PET-OMat-S (machine-learned potential) gives tetragonal Nb₈Ag (space group I4/mmm, no. 139) a lowest optical phonon at the zone centre (negative if imaginary) of 98.82 cm⁻¹. HSEsol predicts that MnPSe4 (space group P-1) has a net magnetic moment of 0.41 μB/atom. PBEsol+D3(BJ) predicts that tetragonal CdSnZn₂Te₄ (space group I4̄, no. 82) has a hole mass (harmonic mean over directions) of 0.465 m_e. HSEsol gives ZnLa2 (space group Cmcm) (on the lattice of MgLa2) a theoretical band gap of 0.00 eV.